DFT results

We ran B3LYP on PbGaAlS4 [P4/nbm] and found that its calculated smallest valence-to-conduction band gap at the same k-point is 3.279 eV.

When BaSrZn2O2S2 [P3m1] is calculated with MACE-MPA-0 (machine-learned potential), the bulk modulus is 56 GPa.

We ran rev-vdW-DF2 on ordered In0.5Al0.5Sn [P4/mmm] and found that its volume per atom is 25.1 Å3/atom.

We ran HSE on Ca3Hf2ZrO9 [Cmmm] and found that its volume per atom is 13.7 Å3/atom.

When indium(III) arsenate [Cmmm] is calculated with HSE, the calculated smallest valence-to-conduction band gap at the same k-point is 1.942 eV.

When CdSnTeO6 [P312] is calculated with GGA-PBEsol (remark: doubtful), the hole effective mass (harmonic mean over directions) is 4.125 mₑ.

We ran r²SCAN on TaZr3CN3 [P4mm] and found that its electronic density of states near the Fermi level (within about 0.2 eV) is 0.320 states/eV per atom.

When FrRb2TaO4 [I-42m] is calculated with r²SCAN (remark: without LO-TO splitting), the highest Γ-point phonon frequency is 832 cm⁻¹.

We ran GGA-PBEsol on PbZn5S4Te2 [Cm] (remark: without LO-TO splitting) and found that its highest Γ-point phonon frequency is 324 cm⁻¹.

When HfRuI6 [P-31m] is calculated with HSE06+D3, the volume per atom is 37.9 Å3/atom.

When 1T-niobium(IV) selenide [P-3m1] (at p = 4 GPa) is calculated with r²SCAN+D3(BJ), the electronic density of states near the Fermi level (within about 0.2 eV) is 0.534 states/eV per atom and the average electron speed at the Fermi level is 5.139 10⁵ m/s.

We ran GGA-PBEsol on chromium tetraboride [Immm] and found that its lowest ω_opt(Γ) (< 0 if imaginary) is 400.9 cm⁻¹.

We ran PET-OMat-S (machine-learned potential) on In4Ga3P3As4 [R3m] (-1.5% axial strain in the [0001] direction) and found that its elastic strain energy is 1.850 meV atom⁻¹ and its uniaxial stress σ (positive in tension) is -1.526 GPa.

We ran DFT-LDA on Zr2TaIr [P42/mmc] and found that its electronic density of states near the Fermi level (within about 0.2 eV) is 0.878 states/eV per atom.

When MgZnGa4O8 [R3m] is calculated with GGA-PBEsol, the volume per atom is 10.3 Å3/atom.

When calcium monotelluride [P63/mmc] (at 1.5 GPa, starting from the NiAs-type structure) is calculated with WC, the calculated smallest valence-to-conduction band gap at the same k-point is 1.811 eV.

When TaRu [P4/nmm] is calculated with DFT-LDA, the electronic density of states near the Fermi level (within about 0.2 eV) is 0.889 states/eV per atom and the average electron speed at the Fermi level is 3.202 10⁵ m/s.

When TaNbWMo [F-43m] is calculated with WC, the calculated E_gap is 0.00 eV.

When Au3Cu [Pm-3m] (-2% (110) biaxial strain) is calculated with HSE, the elastic strain energy is 6.623 meV atom⁻¹ and the ⟨σ∥⟩ (tension positive) is -3.425 GPa.

We ran GGA-PBEsol on BaGaAlSe4 [P4/nbm] (-1.5% (001) biaxial strain) (remark: without LO-TO splitting) and found that its highest Γ-point phonon frequency is 390 cm⁻¹.

When Ga3PAsSb [Cm] is calculated with B3LYP, the calculated smallest valence-to-conduction band gap at the same k-point is 1.376 eV.

We ran r²SCAN+D3(BJ) on PNO2Br6 [C2/m] (remark: doubtful) and found that its conduction-band effective mass is 7.52 mₑ.

We ran SevenNet-l3i5 (machine-learned potential) on Mg3HgO4 [Cmmm] and found that its lowest ω_opt(Γ) (< 0 if imaginary) is 112.3 cm⁻¹.

When ScZrW4 [F-43m] (-0.75% (111) biaxial strain) is calculated with vdW-DF3-opt2, the volume per atom is 18.1 Å3/atom.